Calculated properties

At the transition-state theory on HSE06-D3(BJ)//r²SCAN+rVV10 level, the reaction O-H* + Ru(EtCp)2 → O-Ru(EtCp)* + EtCpH (Ru(EtCp)2 = bis(ethylcyclopentadienyl)ruthenium) at a full inhibitor layer of 1,3-diisopropylimidazol-2-ylidene (bound by IiPr + H* → C9H17N2*; 0.7 per nm²) on amorphous SiO2 with 4.1 OH per 100 Å² of surface (1.45 nm² cell, gas at 10 Pa) (remark: not checked against measurements; one patch of a glass that a learned potential made; the product can fall back, so it assumes a further step that takes 1 s; the slab has a lower form; with estimated vibrations) shows a log10 of the net rate per site in s⁻¹, ignoring competing reactions (150 °C) of -19.2, a log10 of the net rate per site in s⁻¹, ignoring competing reactions (250 °C) of -17.9 and a log10 of the net rate per site in s⁻¹, ignoring competing reactions (350 °C) of -15.0.